DFT results

Task: estimate the PBE result for CuAgAl2Se4 [No. 82] (SL with (m, n) = (1, 1)).
Answer: hole effective mass (harmonic mean over directions) 0.392 m₀